First-principles data

amorphous InGaZnO_x (In/Ga/Zn molar ratio 2/1/3), O atom (bonded to 1 In, 1 Ga and 1 Zn; 2.81 Å from the defect) at interstitial H (charge -1; as H on metal; nearest metals Ga at 1.6 Å, In at 2.1 Å, In at 2.9 Å, Zn at 3.4 Å and Ga at 3.7 Å)
functional: r²SCAN
remark: such values missed their lab check; a learned potential made the glass; usually not the lowest form at this charge; includes a lasting rearrangement of the glass
C_Q (e²qQ/h) of ¹⁷O: 4.79 MHz
ηQ: 0.57

amorphous oxide of Ga and Zn in the atomic ratio 1:2, O atom (bonded to 1 Ga and 3 Zn at 1.90 to 2.30 Å) (the lower in coupling of 2 such), defect-free, quenched sample 5
functional: r²SCAN
remark: such values missed their lab check; a learned potential made the glass
C_Q (e²qQ/h) of ¹⁷O: 2.40 MHz
ηQ: 0.72

amorphous InGaZnO_x (In/Ga/Zn molar ratio 1/2/1), O atom (bonded to 2 In and 2 Ga; 3.47 Å from the defect) at an O vacancy with one H 3.9 Å away (charge -1; as H on metal; the missing O was bonded to 1 In, 2 Ga and 1 Zn; the metals nearest to the vacant site are Ga at 1.8 Å, In at 2.0 Å, In at 2.2 Å, Zn at 2.5 Å and In at 3.2 Å)
functional: HSE06 on r²SCAN geometries
remark: such values missed their lab check; a learned potential made the glass; the structure isn't a minimum in HSE06; metals trap two of the electrons, and in HSE06 such forms are almost never as stable as charge +1; the sign means little, as η is near 1
C_Q (e²qQ/h) of ¹⁷O: 2.92 MHz

amorphous oxide of Ga and Zn in the atomic ratio 5:1, O atom (bonded to 4 Ga; to 3 Ga without the defect; 3.72 Å from the defect) at an O vacancy (charge +2; the missing O was bonded to 3 Ga; nearest metals Ga at 2.3 Å, Ga at 2.3 Å, Ga at 2.9 Å, Ga at 3.0 Å and Zn at 3.3 Å)
functional: LAK on r²SCAN geometries
remark: such values missed their lab check; a learned potential made the glass; includes a lasting rearrangement of the glass
C_Q (e²qQ/h) of ¹⁷O: -2.71 MHz

amorphous In-Ga-Zn oxide (In:Ga:Zn = 3:1:2), O atom (bonded to 3 In and 1 Zn; 3.69 Å from the defect) at an O vacancy (charge +2; the missing O was bonded to 2 In and 1 Zn; nearest metals Zn at 2.2 Å, In at 2.3 Å, In at 2.4 Å, Zn at 2.7 Å and In at 3.0 Å)
functional: LAK on r²SCAN geometries
remark: such values missed their lab check; a learned potential made the glass; includes a lasting rearrangement of the glass
C_Q (e²qQ/h) of ¹⁷O: -1.52 MHz

amorphous InGaZnO_x (In/Ga/Zn molar ratio 1/3/6), O atom (bonded to 2 In and 2 Zn; 2.84 Å from the defect) at interstitial H (charge -1; as H on metal; nearest metals In at 1.8 Å, Zn at 1.9 Å, Zn at 2.5 Å, Zn at 3.0 Å and Zn at 3.0 Å)
functional: r²SCAN
remark: such values missed their lab check; a learned potential made the glass; usually not the lowest form at this charge
C_Q (e²qQ/h) of ¹⁷O: -2.43 MHz
ηQ: 0.12

amorphous In-Ga-Zn oxide (In:Ga:Zn = 3:2:1), O atom (bonded to 3 In; 3.22 Å from the defect) at interstitial H (charge -1; as a hydroxyl; nearest metals In at 2.4 Å, Zn at 2.4 Å, In at 2.5 Å, Ga at 2.6 Å and In at 3.1 Å)
functional: LAK on r²SCAN geometries
remark: such values missed their lab check; a learned potential made the glass; metals trap two of the electrons, and in HSE06 such forms are almost never as stable as charge +1
C_Q (e²qQ/h) of ¹⁷O: 5.29 MHz

amorphous InGaZnO_x (In/Ga/Zn molar ratio 4/1/1), O atom (bonded to 4 In at 2.02 to 2.52 Å), defect-free, quenched sample 6
functional: HSE06 on r²SCAN geometries
remark: such values missed their lab check; a learned potential made the glass; the sign means little, as η is near 1
C_Q (e²qQ/h) of ¹⁷O: 3.07 MHz

amorphous In-Ga oxide (In:Ga = 2:1), O atom (bonded to 3 In and 1 Ga; 3.64 Å from the defect) at interstitial H (charge -1; as H on metal; nearest metals Ga at 1.7 Å, In at 2.2 Å, In at 2.8 Å, Ga at 2.9 Å and Ga at 3.1 Å)
functional: HSE06 on r²SCAN geometries
remark: such values missed their lab check; a learned potential made the glass; the structure isn't a minimum in HSE06; usually not the lowest form at this charge
C_Q (e²qQ/h) of ¹⁷O: -3.52 MHz

amorphous In-Zn oxide (In:Zn = 2:1), O atom (bonded to 4 In; 3.86 Å from the defect) at interstitial H (charge -1; as a hydroxyl; nearest metals Zn at 2.4 Å, In at 2.6 Å, In at 2.7 Å, Zn at 2.8 Å and In at 2.9 Å)
functional: HSE06 on r²SCAN geometries
remark: such values missed their lab check; a learned potential made the glass; it may ionize in a larger cell; metals trap two of the electrons, and in HSE06 such forms are almost never as stable as charge +1; includes a lasting rearrangement of the glass
C_Q (e²qQ/h) of ¹⁷O: -3.11 MHz

amorphous oxide of In and Ga in the atomic ratio 1:2, O atom (bonded to 3 Ga; 3.24 Å from the defect) at an O vacancy holding one H (charge -1; as H on metal; the missing O was bonded to 3 Ga; nearest metals Ga at 1.9 Å, Ga at 2.1 Å, Ga at 2.4 Å, Ga at 2.7 Å and Ga at 3.4 Å)
functional: HSE06 on r²SCAN geometries
remark: such values missed their lab check; a learned potential made the glass; it may ionize in a larger cell; metals trap two of the electrons, and in HSE06 such forms are almost never as stable as charge +1
C_Q (e²qQ/h) of ¹⁷O: 5.26 MHz

amorphous oxide of In and Zn in the atomic ratio 5:1, O atom (bonded to 2 In and 2 Zn at 1.93 to 2.16 Å), defect-free, quenched sample 7
functional: r²SCAN
remark: such values missed their lab check; a learned potential made the glass
C_Q (e²qQ/h) of ¹⁷O: 1.07 MHz
ηQ: 0.41

a-InGaZnO₄ at a low density of 4.75 g/cm³, O atom (bonded to 1 In, 1 Ga and 1 Zn; to 1 In, 1 Ga and 2 Zn without the defect; 2.11 Å from the defect) at an O vacancy (charge +2; the missing O was bonded to 2 Ga and 2 Zn; nearest metals Ga at 1.7 Å, Zn at 2.1 Å, Ga at 2.5 Å, Zn at 2.7 Å and Ga at 3.1 Å)
functional: LAK on r²SCAN geometries
remark: such values missed their lab check; a learned potential made the glass; includes a lasting rearrangement of the glass; the sign means little, as η is near 1
C_Q (e²qQ/h) of ¹⁷O: -3.78 MHz

amorphous InGaZnO_x (In/Ga/Zn molar ratio 1/4/1), O atom (bonded to 2 Ga and 1 Zn; 3.91 Å from the defect) at an O vacancy holding one H (charge +1; as H on metal; the missing O was bonded to 2 Ga and 1 Zn; nearest metals Ga at 1.9 Å, Ga at 1.9 Å, Zn at 2.3 Å, Zn at 3.6 Å and Zn at 3.7 Å)
functional: r²SCAN
remark: such values missed their lab check; a learned potential made the glass
C_Q (e²qQ/h) of ¹⁷O: 5.79 MHz
ηQ: 0.42

amorphous oxide of Ga and Zn in the atomic ratio 2:1, O atom (bonded to 2 Ga and 1 Zn; 3.51 Å from the defect) at interstitial H (charge +1; as a hydroxyl; nearest metals Ga at 2.4 Å, Zn at 2.5 Å, Zn at 2.6 Å, Ga at 2.8 Å and Ga at 3.1 Å)
functional: LAK on r²SCAN geometries
remark: such values missed their lab check; a learned potential made the glass
C_Q (e²qQ/h) of ¹⁷O: 4.64 MHz

amorphous oxide of In and Zn in the atomic ratio 1:2, O atom (bonded to 1 In and 3 Zn; 3.08 Å from the defect) at an O vacancy (charge +2; the missing O was bonded to 4 Zn; nearest metals Zn at 2.0 Å, Zn at 2.4 Å, Zn at 2.8 Å, Zn at 2.8 Å and Zn at 3.1 Å)
functional: LAK on r²SCAN geometries
remark: such values missed their lab check; a learned potential made the glass; includes a lasting rearrangement of the glass
C_Q (e²qQ/h) of ¹⁷O: -2.24 MHz

amorphous oxide of In and Ga in the atomic ratio 1:1, O atom (bonded to 1 In and 2 Ga; 3.43 Å from the defect) at an O vacancy with one H 4.3 Å away (charge -1; as H on metal; the missing O was bonded to 1 In and 2 Ga; the metals nearest to the vacant site are Ga at 1.6 Å, Ga at 1.7 Å, In at 1.8 Å, Ga at 2.7 Å and Ga at 4.2 Å)
functional: r²SCAN
remark: such values missed their lab check; a learned potential made the glass; metals trap two of the electrons, and in HSE06 such forms are almost never as stable as charge +1
C_Q (e²qQ/h) of ¹⁷O: 3.85 MHz
ηQ: 0.76

amorphous InGaZnO_x (In/Ga/Zn molar ratio 2/1/1), O atom (bonded to 2 In and 2 Ga; 3.08 Å from the defect) at an O vacancy (charge 0; the missing O was bonded to 1 In, 2 Ga and 1 Zn; nearest metals Ga at 1.6 Å, Ga at 1.6 Å, In at 2.2 Å, Zn at 2.4 Å and In at 3.7 Å)
functional: LAK on r²SCAN geometries
remark: such values missed their lab check; a learned potential made the glass
C_Q (e²qQ/h) of ¹⁷O: -2.93 MHz

amorphous InGaZnO_x (In/Ga/Zn molar ratio 2/1/2), O atom (bonded to 4 Zn; 3.50 Å from the defect) at an O vacancy holding one H (charge +1; as H on metal; the missing O was bonded to 1 Ga and 3 Zn; nearest metals Zn at 2.0 Å, Zn at 2.2 Å, Ga at 2.3 Å, Zn at 2.7 Å and Zn at 3.3 Å)
functional: r²SCAN
remark: such values missed their lab check; a learned potential made the glass
C_Q (e²qQ/h) of ¹⁷O: -2.06 MHz
ηQ: 0.40

amorphous oxide of In and Ga in the atomic ratio 3:1, O atom (bonded to 2 In and 1 Ga at 1.85 to 2.24 Å), defect-free, quenched sample 5
functional: r²SCAN
remark: such values missed their lab check; a learned potential made the glass
C_Q (e²qQ/h) of ¹⁷O: 4.97 MHz
ηQ: 0.49

amorphous In-Ga-Zn oxide (In:Ga:Zn = 2:3:1), O atom (bonded to 2 Ga and 1 Zn; 2.81 Å from the defect) at an O vacancy holding two H (charge 0; as two H on metals; the missing O was bonded to 1 In and 2 Ga; nearest metals Ga at 2.0 Å, In at 2.1 Å, Ga at 2.5 Å, In at 3.0 Å and Ga at 3.4 Å)
functional: HSE06 on r²SCAN geometries
remark: such values missed their lab check; a learned potential made the glass
C_Q (e²qQ/h) of ¹⁷O: 6.02 MHz

amorphous oxide of In and Ga in the atomic ratio 1:5, O atom (bonded to 1 In and 2 Ga; 3.93 Å from the defect) at interstitial H (charge +1; as a hydroxyl; nearest metals Ga at 2.2 Å, Ga at 2.5 Å, In at 2.6 Å, Ga at 2.8 Å and Ga at 3.0 Å)
functional: LAK on r²SCAN geometries
remark: such values missed their lab check; a learned potential made the glass
C_Q (e²qQ/h) of ¹⁷O: 4.96 MHz

amorphous oxide of In and Zn in the atomic ratio 1:1, O atom (neighbours Zn at 1.90 Å (which has 4 O), Zn at 1.97 Å (4 O), Zn at 2.01 Å (4 O), In at 2.07 Å (5 O); 2.3 Å from the defect) at an O vacancy (charge +2; the missing O was bonded to 2 In and 2 Zn; nearest metals In at 2.2 Å, Zn at 2.3 Å, Zn at 2.5 Å, In at 2.7 Å and Zn at 2.9 Å)
functional: LAK on r²SCAN geometries
remark: such values missed their lab check; a learned potential made the glass; includes a lasting rearrangement of the glass; the sign means little, as η is near 1
C_Q (e²qQ/h) of ¹⁷O: -1.48 MHz
ηQ: 0.86

amorphous oxide of Ga and Zn in the atomic ratio 1:5, O atom (bonded to 4 Zn; 2.92 Å from the defect) (the lower in coupling of 2 such) at an O vacancy holding one H (charge +1; as H on metal; the missing O was bonded to 5 Zn; nearest metals Zn at 1.9 Å, Zn at 2.3 Å, Zn at 2.3 Å, Zn at 2.4 Å and Zn at 2.7 Å)
functional: LAK on r²SCAN geometries
remark: such values missed their lab check; a learned potential made the glass
C_Q (e²qQ/h) of ¹⁷O: -4.08 MHz

amorphous InGaZnO_x (In/Ga/Zn molar ratio 10/1/1), O atom (bonded to 2 In and 1 Ga at 1.81 to 2.11 Å) (the higher in coupling of 2 such), defect-free, quenched sample 5
functional: r²SCAN
remark: such values missed their lab check; a learned potential made the glass
C_Q (e²qQ/h) of ¹⁷O: 5.05 MHz
ηQ: 0.33